Computed values

At the r2SCAN+rVV10 level, the (110) face of CsAgSe (space group P4/nmm, No. 129) shows a γ_surf of 0.34 J/m².

According to r²SCAN, the (130) face of Li₃Mn₃Sn₂ (space group Cmmm, No. 65) has a γ_surf of 0.87 J/m².